Simulation summary

| compound | space group | system | method | remark | result |
|---|---|---|---|---|---|
| amorphous In-Ga oxide (In:Ga = 1:5) | - | In atom (with a share of the trapped electrons; neighbours O at 2.14, 2.16, 2.29 and 2.41 Å; nearest metal Ga at 2.66 Å; 1.81 Å from the defect) at an O vacancy (charge 0; the missing O was bonded to 1 In and 2 Ga; nearest metals In at 1.8 Å, Ga at 1.8 Å, Ga at 3.0 Å, Ga at 3.1 Å and Ga at 3.5 Å) | r2SCAN | a learned potential made the glass | gain of s electrons in the atom's sphere (relative to the same atom without the defect) 0.12 |
| amorphous indium-gallium oxide (2:1 In:Ga) | - | In atom (bonded to 5 O at 2.06 to 2.42 Å), defect-free, quenched sample 5 | HSE06 on r2SCAN geometries | such values missed their lab check, which had only other elements; a learned potential made the glass | quadrupole coupling C_Q of ¹¹⁵In 273 MHz |
| TS2, oxidation of Ge-Si by the HO₂⁻ ion in water, cluster Ge(SiH₃)F₂-SiH₃ (model of SiGe) | - | 3 further explicit waters, etchant at 1 mol/L, multistep oxidation; at this point: Si-O forms and Ge-O breaks | ωB97M-V/SMD//B3LYP-D4 | - | Ge-Si Wiberg bond order (bond to the leaving group) 0.91; intrinsic atomic orbital charge on the central Ge 0.92 e; intrinsic atomic orbital charge on the leaving Si 0.49 e |
| hydroxylated monoclinic HfO2(-111), with 2.3 terminal OH, 2.3 bridging OH and 2.3 H2O per nm² | - | recoil ejection of Hf from the surface, kick along the outward normal to the Hf atom, which has 6 Hf-O bonds to the surface and lies 2.31 Å below the highest atom, 1.31 nm² cell at 0 K, one trajectory after a recoil of 20.85 eV | r2SCAN molecular dynamics | may be off, as the trajectory didn't conserve energy well | gain in potential energy (at 122.8 fs) 12.62 eV; gain in potential energy (at 155.8 fs) 14.58 eV; gain in potential energy (at 194.89 fs) 14.86 eV; gain in potential energy (at 249.37 fs) 14.49 eV; gain in potential energy (at 298.88 fs) 15.14 eV; gain in potential energy (at 346.42 fs) 15.43 eV |
| gaseous B(NH2) | - | name: amidoboron | binary-encounter-Bethe (BEB) theory on G0W0 levels//ωB97X-D3(BJ) | not checked against measurements | electron-impact ionization rate coefficient (Maxwellian electrons, kT = 2 eV) 2.5e-16 m³/s; electron-impact ionization rate coefficient (Maxwellian electrons, kT = 3 eV) 1.6e-15 m³/s; electron-impact ionization rate coefficient (Maxwellian electrons, kT = 5 eV) 8.7e-15 m³/s; electron-impact ionization rate coefficient (Maxwellian electrons, kT = 10 eV) 3.8e-14 m³/s |
| isolated ZnO(0001) slab of 7 cation planes built from the P6_3mc wurtzite phase | - | 2×2 cell, with 2 × (OH⁻ added on the positive face and H⁺ added on the negative face) per 36 Å² cell | r2SCAN on r2SCAN+rVV10 geometries | not checked against measurements | surface energy (mean of both faces, relative to the crystal and free H2O at 0 K) 0.49 J/m2; energy relative to the bulk wurtzite (P63mc) phase and free H2O at 0 K 78.9 meV per cation; energy change from the bare film (per pair of charges put on the faces, taking up H2O, negative if favorable) -3.250 eV |
| pristine cobalt (0001) substrate | - | C atom (bonded to H and 2 C, and to Co of the surface; C-C 1.43 to 1.44 Å, C-surface Co 2.02 Å; one of 2 alike) of intact adsorbed PhSH, coverage 1.19 per nm² | RPBE ΔSCF on r2SCAN+rVV10 geometries | not checked against measurements; at best metastable, as a reacted form is lower | core-level C 1s binding-energy shift (relative to C bonded to H and 2 C in gaseous PhSH, C-C 1.39 Å, the higher in binding energy of 2 such, after adding the adsorbate-free surface's work function) -1.10 eV |
| reaction CH3C* → CH3* + C* on Al/Cu-terminated η2-CuAl(001) (axes b < c < a) | - | - | RPBE//rev-vdW-DF2 | - | activation barrier from the adsorbed reactant 1.88 eV |
| α-quartz SiO2(10-10) with 7.6 vicinal silanols per nm² | - | etch step (*O)3Si(OH) + HF(g) + NH3(g) → (*O)2SiF(OH) + *OH + NH3(g) (HF breaking the Si-O back bond, with NH3 as the proton's relay), 1.31 nm² cell | RPBE//r2SCAN+rVV10 | r2SCAN+rVV10 missed its lab check on barriers; a higher saddle may lie on the way; a proton is already shared or passed in the adsorbed state | activation barrier (from the adsorbed state) 2.28 eV |
| amorphous In-Zn oxide (In:Zn = 1:3) | - | Zn atom (bonded to 4 O; 3.82 Å from the defect) at an O vacancy (charge 0; the missing O was bonded to 2 In and 1 Zn; nearest metals Zn at 1.2 Å, In at 1.9 Å, In at 2.1 Å, Zn at 3.2 Å and Zn at 3.4 Å) | r2SCAN | such values missed their lab check; a learned potential made the glass | quadrupole coupling C_Q of ⁶⁷Zn 29.6 MHz; field-gradient asymmetry η 0.17 |
| intermediate in the aqueous cleavage of the Si-Si bond of Si(OH)2-Si on an edge of a ten-atom cage cut from silicon and capped with H, as on a (100) face (a cluster model of silicon) by acid hydrolysis with H3O⁺ | - | 3 further explicit waters, etchant at 1 mol/L, direct path with no adduct; at this point: with the bond broken and a new group on the center | ωB97M-V/SMD//B3LYP-D4 | - | intrinsic atomic orbital charge on the central Si 1.57 e; intrinsic atomic orbital charge on the leaving Si -0.39 e |
| SiH3N(CH3)2 adsorbed on Si-terminated MnP-type RhSi(011) (axes b < a < c) precovered with 3.8 N(CH3)2 per nm² | - | 1.58 nm² cell | r2SCAN+rVV10//rev-vdW-DF2 | the same calculation in rev-vdW-DF2 missed its lab check on clean surfaces; an adsorbed state may be short-lived; it may split as it lands; it binds differently on the clean surface | change in adsorption energy from the clean surface (positive if weaker) 1.57 eV |
| Ni adatom defect on a suspended 1T-PtS₂ monolayer | - | - | HSE06 | at one charge the adatom has sunk in, nearly as a split interstitial; the same atoms are lower as another defect; such values missed their lab check | transition level above valence band (0/-1) 2.15 eV; transition level below conduction band (0/-1) 0.54 eV; transition level relative to the vacuum level (0/-1) -4.87 eV |
| V_N–O pair near the HfO₂/GaN(0001) heterointerface | - | 1.5 Å into the GaN from interface 1, the Ga face, (0001), of GaN against HfO2 | HISS | one site in one model; its depth differs with its charge; the same calculation in HSE06 missed its lab check | transition level above valence band of GaN (+1/-1) 3.59 eV |
| cubic Y₂O₃ | Ia3̄, #206 | Co_Y, on the Y site with 6 O neighbours at a mean 2.28 Å, net spin 4 μB at charge 0 and 3 μB at charge -1 | r2SCAN | - | mass-weighted displacement ΔQ between the charge states (0/-1) 1.75 amu^½ Å; largest displacement of an atom between the charge states (0/-1) 0.23 Å |
| the aqueous cleavage of the Si-Si bond of Si(SiH3)F2-SiH3 (a cluster model of silicon) by HF2⁻ | - | 4 further explicit waters, etchant at 1 mol/L, associative path | ωB97M-V/C-PCM//B3LYP-D4 | this method missed its lab check; the change with temperature is unreliable | log10 of the Eyring rate per bond in s⁻¹ (80 °C, 1 mol/L of etchant) 2.6 |
| gas-phase reaction Mo(MeCp)(CO)(NO) + Si(CH3)(OSiH3)3 → Mo(Si(OSiH3)3)(MeCp)(CH3)(CO)(NO) | - | second reactant: a molecular model of a methyl; surface modeled: a low-k organosilicate | ωB97X-D3(BJ) | the path may end in a higher isomer of the product | reaction entropy at 298 K and 1 bar -206.9 J/(mol K); zero-point contribution to the reaction enthalpy 5.8 kJ/mol |
| gaseous CF2=CFCH=CH2 | - | name: 1,1,2-trifluoro-1,3-butadiene | binary-encounter-Bethe (BEB) theory on G0W0 levels//ωB97X-D3(BJ) | this method missed its lab check | peak total electron-impact ionization cross section 11.5 Å² |
| diffusion of the O vacancy along the Σ5 (310)[001] symmetric tilt grain boundary in rock-salt MgO | - | charge 0 | DD-PBE0 | the same calculation in r2SCAN missed its lab check; not relaxed in its magnetic state | migration barrier (along [001]) 3.17 eV; migration barrier (along [1-30]) 3.61 eV; migration barrier in the easiest direction minus the bulk's -1.78 eV; migration barrier in the easiest direction minus the bulk's, plus the segregation energy -2.40 eV |
| cubic SrTiO₃ | - | Agᵢ | DD-RSH-CAM | a lower state may be missing; this method missed its lab check on levels | zero phonon line (electron capture at charge +2) 2.16 eV; relaxation energy (electron capture at charge +2) 1.33 eV; mean phonon energy (electron capture at charge +2) 75 meV; lower bound on the Huang Rhys factor (electron capture at charge +2) 17.8; classical barrier to nonradiative capture (electron capture at charge +2) 0.13 eV; emission peak if radiative (electron capture at charge +2) 0.83 eV |
| bare Ag(111) | - | Al atom (in C2H6Al; bonded to 2 C, and to 3 Ag of the surface) of the adsorbed product of the step AlMe3 → AlMe2* + Me*, coverage 0.87 per nm² | RPBE ΔSCF on r2SCAN+rVV10 geometries | its lab check passed, but had no case like this; its calibration, in a metal, may not carry over; the product may have lower forms | core-level Al 2p3/2 binding energy (from the Fermi level, calibrated to one measured line) 72.80 eV |
| bare GaAs(110) | - | N atom (in NH2; bonded to 2 H, and to Ga of the surface) of the adsorbed product of the step NH3 → NH2* + H* (NH3 dissociates at a bond to H), coverage 0.74 per nm² | r2SCAN ΔSCF on r2SCAN+rVV10 geometries | its lab check passed, but had no case like this; the product may have lower forms | core-level N 1s binding energy (from the vacuum level of the adsorbate-free surface, calibrated to one measured line) 401.86 eV |
| the gas-phase dissociative electron attachment e⁻ + PMe2(NEtMe) → PMe(NEtMe)⁻ + CH3 | - | - | ωB97M-V//ωB97X-D3(BJ) | not checked against measurements | thermochemical threshold energy at 0 K 2.49 eV |
| GaP | F4̄3m, #216 | Ga knock-on, bonded to 4 P, 144-atom cell at 0 K, kicked about 3° off [110], 38° from pointing at a bonded neighbour, on a line that passes 0.2 Å from the Ga atom 3.9 Å ahead, one trajectory after a recoil of 14.3 eV | r2SCAN molecular dynamics | - | distance of the struck atom from its site (at 59.74 fs) 2.52 Å; distance of the struck atom from its site (at 88.52 fs) 2.96 Å; distance of the struck atom from its site (at 131.21 fs) 3.40 Å; distance of the struck atom from its site (at 195.5 fs) 3.67 Å; distance of the struck atom from its site (at 289.42 fs) 3.76 Å; distance of the struck atom from its site (at 435.51 fs) 4.81 Å |
| anatase (TiO₂) | - | Brᵢ, in the lowest form on its migration path | HSE06 | not checked against measurements | relaxation volume (charge -1, Fermi level at the valence band top) 20.9 Å³; relaxation volume (charge -1, Fermi level at the conduction band bottom) 21.1 Å³ |
| amorphous Ga-Zn oxide (Ga:Zn = 5:1) | - | O atom (neighbours Ga at 1.83 Å (which has 4 O), Ga at 1.87 Å (4 O), Ga at 1.89 Å (5 O)), defect-free, quenched sample 8, 1 eV broadening, energy scale calibrated to ZnO's measured peak | r2SCAN with a full core hole | not checked against measurements; a learned potential made the glass | peak cross-section of the O K-edge absorption (1st of 2 peaks) 1.42 Mb; peak cross-section of the O K-edge absorption (2nd of 2 peaks) 0.38 Mb |
| vitreous GeS₂ | - | reaction Ge-S + HBr → Ge-Br + H-S of one molecule with one Ge-S bond, at one 2.35 Å bond picked for a low transition state, with the attacked Ge bonded to 2 S, and the leaving S to 2 Ge at an angle of 83° to the bond | rev-vdW-DF2 on r2SCAN+rVV10 geometries | barely checked against measurements; a learned potential made the glass; probably about 0.2 eV too low, to judge by coupled cluster on molecules | transition-state energy (relative to the free gas and the empty glass) -0.16 eV |
| amorphous In-Ga-Zn-O (In:Ga:Zn = 4:1:1) | - | In atom (bonded to 6 O; 3.99 Å from the defect) at an O vacancy holding one H (charge -1; as H on metal; the missing O was bonded to 1 In and 2 Ga; nearest metals Ga at 1.6 Å, In at 1.7 Å, Ga at 2.1 Å, In at 3.5 Å and In at 3.6 Å) | r2SCAN | not checked against measurements; a learned potential made the glass; it may ionize in a larger cell; metals trap two of the electrons, and in HSE06 such forms are almost never as stable as charge +1; without the cell's charged background, about 0.2 eV higher per unit of positive charge; with the core hole its sign may differ | initial-state In 1s binding-energy shift (relative to its element's mean in the defect-free film) 0.02 eV; initial-state In 1s binding-energy shift (relative to the same atom without the defect) 0.09 eV |
| substitutional Ga on the Si site near the interface of Si₃N₄ on the polar faces of Al₀.₂₅Ga₀.₇₅N | - | 3.7 Å into the amorphous Si3N4 from interface 2, the N face, (000-1), of Al0.25Ga0.75N against Si3N4, at a site bonded to 4 N | HSE06 | one site in one model; shallow levels aren't counted | stable charge across the gap of Al0.25Ga0.75N -1 e |
| amorphous In-Ga-Zn-O (In:Ga:Zn = 1:4:1) | - | O atom (bonded to 3 Ga; 2.50 Å from the defect) at interstitial H (charge -1; as H on metal; nearest metals Zn at 1.6 Å, Ga at 1.8 Å, Ga at 2.4 Å, Ga at 2.8 Å and Ga at 2.9 Å) | HSE06 on r2SCAN geometries | such values missed their lab check; a learned potential made the glass; usually not the lowest form at this charge; includes a lasting rearrangement of the glass | quadrupole coupling C_Q of ¹⁷O 5.03 MHz |
| diamond cubic Si | Fd-3m | Pt on Si's site next to Se on Si's site, charge +1, spin 1/2, about C1 symmetry, nucleus: Si with 4 Si at 2.35 to 2.36 Å, 5.93 Å from the atom with the most spin | PBEsol on HSE06 geometries | sensitive to the k-mesh; the isotropic part lacks core polarization | isotropic ²⁹Si hyperfine coupling a -24.6 MHz; axial ²⁹Si hyperfine coupling b (A∥ = a + 2b) -2.63 MHz |
| amorphous In-Zn oxide (In:Zn = 5:1) | - | O atom (bonded to 1 In and 3 Zn at 1.96 to 2.03 Å), defect-free, quenched sample 6 | HSE06 on r2SCAN geometries | such values missed their lab check; a learned potential made the glass | quadrupole coupling C_Q of ¹⁷O 2.92 MHz |